Computed values

When a neutral Na vacancy in KNa2Ag3P2 (R-3m) (32-atom cell, from the pure elements) is calculated with DFT-LDA, the ΔE_f is 2.0 eV. When Ba5As2 (C2/c) is calculated with DFT-LDA, the density of states within about 0.4 eV of the Fermi energy is 1.035 states/eV per atom. When ScNi3PtAu (R3m) is calculated with DFT-LDA (remark: doubtful: it includes the strain energy of another functional's geometry), the formation energy referenced to the F-43m phases of ScNi4Au and ScPt4Au is -40.59 meV per atom. When a (100) slab of In2Te (about 9 Å thick, with Ag for the outermost In) is calculated with HSE, the work function φ is 4.8 eV. When a neutral C interstitial in BaPdP (P213) (24-atom cell) is calculated with r²SCAN, the density of states within about 0.4 eV of the Fermi energy is 0.422 states/eV per atom. We ran r²SCAN on the Hf4InC2Sb(11-20) surface (P-6m2) (8.3 Å film) and found that its work function φ is 3.7 eV. We ran r²SCAN on a titanium-on-zirconium substitution (Ti(Zr)) (site 2 of 2) in Zr3V2C5 (R-3m) (1 in 12) (remark: doubtful: the cells may differ in a second way, such as a distortion that only some of them made, so their differences needn't come from the stated change) and found that its density of states within about 0.4 eV of the Fermi energy is 0.281 states/eV per atom. When the BaCd2(110) surface (Imma) (4.4 Å film) is calculated with r²SCAN, the work function φ is 2.5 eV. When Mn substituting for Ti in TiNi7 (Fm-3m) (1 in 4) is calculated with r²SCAN, the density of states within about 0.4 eV of the Fermi energy is 0.970 states/eV per atom, the DOS spin polarization near E_F is -62.19 %, the total spin moment per cell is 17.54 Bohr magnetons and the largest atomic spin magnetic moment is 3.733 Bohr magnetons. When the BaRhTeO6(11-20) surface (P312) (7.8 Å film) is calculated with GGA-PBEsol, the work function φ is 5.3 eV. We ran HSE on the (111) surface of Ti6Ga2O (Fm-3m) (18.5 Å film) (remark: doubtful) and found that its work function φ is 4.3 eV. We ran HSE12 on the RhPtPd4(001) surface (C2/m) (8.4 Å film) and found that its density of states within about 0.2 eV of the Fermi energy is 0.678 states/eV per atom. We ran GGA-PBEsol on the tetragonal AgInSe2(110) surface (6.4 Å film) and found that its CBM depth below vacuum is 4.4 eV. We ran MACE-MPA-0 (machine-learned potential) on Ti6C2N (P42/mnm) and found that its shear modulus (VRH average) is 104.5 GPa, its VRH-averaged elastic modulus E is 265.6 GPa, its elastic constant C11 is 308.0 GPa, its elastic constant C12 is 147.4 GPa, its elastic constant C13 is 115.4 GPa and its elastic constant C33 is 367.5 GPa. When the (100) surface of Mg3Ag2Ga9 (C2/m) (12.0 Å film) is calculated with GGA-PBEsol, the surface formation energy is 0.8 J/m2. When a silicon-on-phosphorus substitution (Si(P)) in Sr2PAt (R-3m) (1 in 7) is calculated with GGA-PBEsol, the total spin moment per cell is 0.997 Bohr magnetons and the largest atomic spin magnetic moment is 0.189 Bohr magnetons. We ran r²SCAN on the Pt5NiGe4(010) surface (Amm2) (3.5 Å film) and found that its ionization energy is 5.0 eV. We ran r²SCAN on Ir2NiO6 (P42/mnm) and found that its volume is 10 A^3/atom. We ran r2SCAN+rVV10+SOC on substitutional zirconium (Zr(Y)) in hexagonal close-packed Y (1 in 36) and found that its substitution energy E_sub is 0.4 eV. When a neutral vanadium antisite on the iridium site in Zr2V3Ir (P63/mmc) (36-atom cell) is calculated with GGA-PBEsol, the density of states within about 0.4 eV of the Fermi energy is 1.136 states/eV per atom. When an iridium-on-silicon substitution (Ir(Si)) in cubic CaSiO3 perovskite (Pm-3m) (1 in 7) is calculated with r²SCAN (remark: doubtful), the substitution energy E_sub is 8.0 eV. When the KAuCl4(001) surface (P21/c) (6.0 Å film) is calculated with HSE03 (remark: doubtful: it includes the strain energy of another functional's geometry), the surface formation energy is 0.1 J/m2. We ran r2SCAN+D3(BJ) on a niobium-on-hafnium substitution (Nb(Hf)) (site 1 of 3) in Hf3Ti2Se9Te (P3m1) (1 in 9) and found that its substitution energy E_sub is 2.1 eV. We ran r²SCAN on a tantalum-on-zirconium substitution (Ta(Zr)) in ZrFeCoIn (F-43m) (12.5% Ta) (remark: doubtful: the average over energy may be far from the value at the Fermi level itself, and can even change the other way) and found that its density of states within about 0.4 eV of the Fermi energy is 0.623 states/eV per atom. We ran r²SCAN on the CrIr(110) surface (P4/mmm) (5.6 Å film) (remark: doubtful: the run may have ended in a false, metastable or unconverged electronic or spin state) and found that its work function φ is 5.0 eV. We ran GGA-PBEsol on ScInAl (P-6m2) and found that its density of states within about 0.2 eV of the Fermi energy is 0.418 states/eV per atom and its mean magnitude of the group velocity on the Fermi surface is 4.973 10⁵ m/s. We ran r2SCAN+SOC on a platinum-on-hafnium substitution (Pt(Hf)) in Hf2Si (I4/mcm) (1 in 16) and found that its density of states within about 0.4 eV of the Fermi energy is 0.513 states/eV per atom. We ran DFT-LDA on the (100) surface of Y2Cu2O5 (C2/m) (11.5 Å film) and found that its density of states within about 0.2 eV of the Fermi energy is 0.306 states/eV per atom. When the (100) surface of Cd2HgSSe2 (I-4m2) (4.3 Å film) is calculated with GGA-PBEsol, the ionization energy is 5.5 eV. When ScPd2Ni (P4/mmm) is calculated with DFT-LDA, the density of states within about 0.4 eV of the Fermi energy is 0.932 states/eV per atom and the largest atomic spin magnetic moment is 0.002 Bohr magnetons. When the SrIn2N2(11-20) surface (P63/mmc) (7.0 Å film) is calculated with BEEF-vdW, the ionization energy is 3.5 eV. We ran r²SCAN on Pt4CoNi3Ga4 (P-1) and found that its density of states within about 0.4 eV of the Fermi energy is 0.425 states/eV per atom, its DOS spin polarization near E_F is -16.77 %, its largest atomic spin magnetic moment is 1.827 Bohr magnetons and its formation energy referenced to the C2/m phases of PtNiGa and PtCoGa is -3.240 meV per atom.